La4N2Se2S (010) surface (C2/m, no. 12), top layer La4N2Se2S, then La4N2Se2S by DFT-r2SCAN => outward relaxation of surface N atoms relative to the slab center -0.04 angstrom, outward relaxation of surface Se atoms relative to the slab center -0.41 angstrom, outward relaxation of surface S atoms relative to the slab center 0.06 angstrom
antifluorite Sr2Si (110) surface, top layer half a layer of Sr2Si, then Sr2Si by DFT-r2SCAN => outward relaxation of surface Sr atoms relative to the slab center -0.09 angstrom, outward relaxation of surface Si atoms relative to the slab center -0.22 angstrom
AuNdSb (10-10) surface (P63/mmc, no. 194), top layer AuSb, then 2 Nd by DFT-r2SCAN => outward relaxation of surface Sb atoms relative to the slab center -0.13 angstrom
Al2GdSi2 (10-10) surface (P-3m1, no. 164), top layer half a layer of Gd, then AlSi by DFT-r2SCAN => outward relaxation of surface Gd atoms relative to the slab center -0.29 angstrom